Ni(CO)₄ on the Al-terminated (101̄1) surface of Ni₂Al₃ by r2SCAN+rVV10//rev-vdW-DF2 (remark: the same calculation in rev-vdW-DF2 missed its lab check) => chemisorption or physisorption energy (negative if bound) -2.46 eV, formation energy w.r.t. Ni(s) + CH₄(g) + H₂O(g) + H₂(g) 6.86 eV
reaction Ti(N(CH3)2)4* → Ti(CH3NCH2)(N(CH3)2)3* + H* on Si-terminated C54-TiSi2(111) precovered with 13.2 H per nm², 1.82 nm² cell by harmonic transition-state theory on RPBE//rev-vdW-DF2 (remark: the surface itself rearranges; the layer rearranges into a lower form than its reference; the layer has a lower arrangement that the search missed; counts from the reactant's rearranged layer; the search may have missed a lower arrangement of the layer; may include a further rebuilding of the surface; may be too fast, as any rise to the separated fragments isn't counted; the reactant is unbound in this method, so this means little) => log10 kf(200 °C) in s⁻¹ -12.2, log10 kf(300 °C) in s⁻¹ -8.3, log10 kf(400 °C) in s⁻¹ -5.6
aqueous conversion of [Sn(CH2N5)(OH)(H2O)2] (distorted seesaw, singlet, ligand bound by 1 ring N) to [Sn(CH3N5)(OH)2] (trigonal pyramidal, singlet, ligand bound by 1 ring N, protonated at ring N), balanced by liquid water; ligand, in any protonation state: 5-aminotetrazolate by PBE0-D3(BJ)/SMD//B3LYP-D4 with no outer waters (remark: not checked against measurements) => standard Gibbs energy change (ΔG°, 25 °C) -13.5 kJ mol⁻¹
t-phase Hf₀.₂₅Zr₀.₇₅O₂ (P42/nmc) with 6.25% Ga (cation-site basis) and 1.56% compensating O vacancies (O-site basis), stress-free, one quasi-random Zr23Hf7Ga2O63 cell by r2SCAN+rVV10 => average Z*_Born(Ga) 3.31 e, average Z*_Born(Zr) 5.37 e, average Z*_Born(Hf) 5.28 e, average Z*_Born(O) -2.65 e
amorphous SiO₂ with 4.1 OH/nm², band of the antisymmetric C-H stretch of CH2 bonded to C and N (2 modes per cell) at the reacting site after the step O-H* + SiMe3(NEt2) → O-SiMe2(NEt2)* + CH4, 1.5 nm² cell by r2SCAN+rVV10 (remark: one small patch, and a learned potential made the glass; the product may have lower forms) => ⟨d⟩ of the stretching bonds 1.096 angstrom, bond-parallel Cartesian force constant k∥ between the two bonded atoms 29.0 eV/Å²
initially clean Rh(111) after adsorption of 5.4 F atoms per nm², 0.75 nm² cell by r2SCAN+rVV10 (remark: from a provisional projection; r2SCAN+rVV10's magnetism here may be an artefact) => average back-bond ICOHP to Rh before surface modification (bonds that stay intact, surface Rh that receives 1 added F) -1.27 eV, ⟨ICOHP⟩ of intact Rh–Rh backbonds, after modification, surface Rh with 1 added F -1.19 eV
rutile SnO2 (P42/mnm), N on O's site next to Zn on Sn's site, charge +2, spin 1/2, about C1 symmetry by r2SCAN on HSE06 geometries => spin population summed over all N atoms 0.60 electrons, spin population summed over all O atoms 0.34 electrons, spin population summed over all Sn atoms 0.03 electrons, spin population summed over all Zn atoms 0.04 electrons
gas-phase DEA reaction ReO₂Cl₃ + e⁻ → ReOCl₃ + O⁻ by CCSD(T)//ωB97X-D3(BJ) (remark: not checked against measurements; some of this molecule's thresholds have a large triples correction) => thermochemical onset at 0 K 3.27 eV
CV (Fm3̄m), (110) cleavage, cut between atomic planes 1.47 Å apart, with V and C outermost on both sides by r²SCAN (remark: not checked against measurements; r2SCAN probably overstates the clean faces' magnetism) => ideal cleavage strength (rigid separation) 53.3 GPa, critical opening δc at peak cohesive stress 0.53 angstrom
antiparallel bilayer of CdI2-type ZnBr2 on HfSe2 in AbC CbA stacking, sites lettered from the bottom, anions in capitals, strained to a common lattice by LDA (remark: not checked against measurements) => total energy relative to the AbC AcB stacking 57.27 meV per unit cell, interlayer separation measured between the facing planes of atoms 3.654 angstrom, electrostatic potential jump from the vacuum below to the vacuum above 132.9 mV
reaction Ir(Me-amd)(CO)2* → Ir(Me-amd)(CO)* + CO* on Ir(111) precovered with 1.9 Me-amd per nm², 1.61 nm² cell, Me-amd: N,N'-dimethylacetamidinate by optB88-vdW//rev-vdW-DF2 (remark: the same calculation in rev-vdW-DF2 missed its lab check on clean surfaces' barriers) => forward activation barrier from the adsorbed reactant 0.14 eV, transition-state energy relative to the gas-phase reactant -2.97 eV, ΔΔE_TS (covered − clean, each vs. gas phase) 0.24 eV
HCOOH adsorbed on the (0001) surface of ruthenium precovered with 1.3 dmbd per nm², 1.59 nm² cell, dmbd: 2,3-dimethylbutadiene by rev-vdW-DF2 => nearest surface Ru distance from adsorbate O 2.19 angstrom, maximum O-C bond length within the adsorbate 1.31 angstrom, carbon–hydrogen bond length in the adsorbate 1.10 angstrom, oxygen–hydrogen bond length in the adsorbate 1.03 angstrom
splitting of the SiF-Si bond by NH₂O⁻ at a (111)-type corner atom of a water-solvated ten-atom silicon cage with dangling bonds saturated by hydrogen, 3 further explicit waters, etchant at 1 mol/L, associative path by LC-ωPBE-D3(BJ)/SMD//B3LYP-D4 (remark: this method missed its lab check) => G(reactant complex) − G(separated reactants) at 25 °C 24.8 kJ mol⁻¹, Gibbs energy of activation Δ‡G for TS1 measured from the isolated reactants (formation of the Si-O bond, 25 °C) 34.2 kJ mol⁻¹, Gibbs free energy of the first intermediate (adduct) relative to the separated reactants at 25 °C -7.1 kJ mol⁻¹, Gibbs energy of the second transition state relative to the separated reactants (Si-O forms and Si-Si breaks, 25 °C) 55.4 kJ/mol, Gibbs free energy of the second intermediate (bond cleaved, new group on the central atom) relative to the separated reactants at 25 °C 40.5 kJ mol⁻¹, Gibbs free energy of TS3 (H transfer) relative to the separated reactants at 25 °C 35.9 kJ mol⁻¹
monoclinic HfO₂ (P2₁/c), Mg_Hf–Vac_O complex, on the O site with 3 Hf neighbours at a mean 2.08 Å, net spin 1 μB at charge +1 and 0 μB at charge 0 by DD-r2SCAN + one-dimensional multiphonon theory with HSE06 coupling (remark: one charge is never the lowest (negative U); the host also self-traps holes; from an extrapolated curve; near or past the s-wave limit, so it only shows fast capture; such values missed their lab check badly, and real capture can be far faster) => direct multiphonon hole capture cross-section at 300 K, charge state 0 5.6e-14 cm²
initially bare cubic TaN(100), then modified (N replaced by O: 5.2 per nm²), recoil ejection of N from the surface, kick along the outward normal to the N atom, which has 4 N-Ta bonds to the surface and lies 2.38 Å below the highest atom, 0.77 nm² cell at 0 K by r2SCAN molecular dynamics (remark: not checked against measurements; r2SCAN probably overstates the slab's magnetism; it probably has to squeeze past another atom; a weaker kick sends it skimming sideways, and might free it in the end; from the kinematics of one elastic head-on hit from behind, so not a sputtering threshold) => lowest helium-ion bombardment energy capable of producing the threshold recoil 15.7 eV, lowest neon-ion bombardment energy capable of producing the threshold recoil 11.2 eV, lowest argon-ion bombardment energy capable of producing the threshold recoil 14.1 eV, lowest krypton-ion bombardment energy capable of producing the threshold recoil 22.1 eV, lowest xenon-ion bombardment energy capable of producing the threshold recoil 31.2 eV, critical electron-beam energy for recoil ejection 65.2 keV
Ti on W's site in free-standing monolayer WS2 (2H) under 2% biaxial compression by HSE06 (remark: a lower bound, as the guest's own compounds aren't counted; not checked against measurements) => formation enthalpy of the neutral defect, ΔHf(q = 0), W-rich, Ti chemical potential set by hcp Ti 0.00 eV, formation enthalpy of the neutral defect, ΔHf(q = 0), S-rich, Ti chemical potential set by hcp Ti -2.70 eV
intergranular diffusion of boron along the Σ5(310)[001] symmetrical tilt boundary of bcc molybdenum by RPBE (remark: the same calculation in r2SCAN missed its lab check) => Ea along [001], with any defect formation energy included 2.03 eV, Ea along [13̄0], with any defect formation energy included 2.03 eV, activation energy difference relative to bulk diffusion, along the easiest direction 0.83 eV, Ea,gb(min) − Ea,bulk + ΔE_seg -2.30 eV
HfO₄Zr (Pc), Ta_Hf–Oᵢ complex, polar orthorhombic phase, Hf and Zr in alternate (001) planes, charge -2, spin 1/2, about C1 symmetry, nucleus: Ta with 8 O at 2.00 to 2.65 Å, part of the defect and with the most spin by PBEsol on HSE06 geometries (remark: transition-metal guests' couplings missed their lab check; much of the isotropic part may be the PAW potential's error; the PAW potential made test molecules' isotropic parts too large; the orbital term is left out, and may be large; the isotropic part lacks core polarization) => Fermi contact term of the ¹⁸¹Ta hyperfine coupling -193 MHz
scission by HF(aq) with H₃PO₄(aq) of the Si–N bond in the Si(OH)₃-NHSi(OH)₃ cluster model of SiN_x, 3 further explicit waters, etchant at 1 mol/L, its parts already together, associative path by ωB97M-V/C-PCM//B3LYP-D4 (remark: this method missed its lab check) => G(reactant complex) − G(separated reactants) at 25 °C 38.6 kJ mol⁻¹, relative Gibbs energy of the intermediate adduct (25 °C, separated reactants taken as zero) -4.4 kJ mol⁻¹, ΔG‡(TS2) with respect to the separated reactants for Si–N bond scission at 25 °C 7.8 kJ mol⁻¹, Gibbs free energy of the product complex relative to the separated reactants at 25 °C -65.5 kJ mol⁻¹
gaseous TiCl4(NH3), name: amminetetrachlorotitanium by binary-encounter-Bethe (BEB) theory on G0W0 levels//ωB97X-D3(BJ) (remark: not checked against measurements) => total electron impact ionisation cross-section at 100 eV 19.8 Å², total electron impact ionisation cross-section at 200 eV 15.5 Å², total electron impact ionisation cross-section at 500 eV 8.95 Å², total electron impact ionisation cross-section at 1000 eV 5.39 Å²
wet-etch step in which aqueous OH⁻ and N(CH₃)₄⁺ together break the Si-Ge bond of the SiGe model SiH(GeH₃)(OH)-GeH₃, 3 further explicit waters, etchant at 1 mol/L, its parts already together, associative path by ωB97M-V/SMD//B3LYP-D4 (remark: this method missed its lab check; ωB97M-V's barriers for Ge and SiGe are far above those from measured etch rates) => gas-phase ΔEel part of the activation Gibbs energy at 25 °C -5.3 kJ mol⁻¹, implicit solvation contribution to the free energy barrier at 25 °C 59.4 kJ mol⁻¹, zero-point energy contribution to the Gibbs free energy of activation at 25 °C -2.3 kJ mol⁻¹, thermal enthalpy part of the Gibbs energy barrier at 25 °C -5.4 kJ mol⁻¹, −TΔS‡ at 25 °C 13.0 kJ mol⁻¹
diamond(100)-(2×1), with one H on each dimer atom, after replacing 4.0 H per nm² by Br, 1.01 nm² cell by HSE06//r2SCAN+rVV10 (remark: r2SCAN+rVV10 missed its lab check on level shifts) => valence band edge of the top half of the slab, referenced to the vacuum level -6.37 eV, local LUMO energy in the slab's upper half (vacuum level as zero) -1.34 eV
α-quartz GeO2 (P3121), Au on Ge's site by r2SCAN with HSE06 band edges (remark: not converged with the cell's size; spin-orbit coupling matters here, and is left out; less sure for a partly filled d or f shell; a charge may not be stable; an unsure finite-size correction; the carriers may be the host's own; the host's gap may be too narrow) => (4+/3+) charge transition level above the VBM 0.00 eV, (4+/3+) charge transition level below the CBM 5.48 eV
aqueous conversion of [Ta(C6H10NO4)(OH)2(H2O)] (distorted pentagonal bipyramidal, singlet, ligand bound by 2 alcohol O, 1 amine N and 1 carboxyl O) to [Ta(C6H10NO4)(OH)2] (octahedral, singlet, ligand bound by 2 alcohol O, 1 amine N and 1 carboxyl O), balanced by liquid water; ligand, in any protonation state: bicinate by r2SCAN-D4/SMD//B3LYP-D4 with no outer waters (remark: not checked against measurements) => standard Gibbs energy change (ΔG°, 25 °C) -13.9 kJ mol⁻¹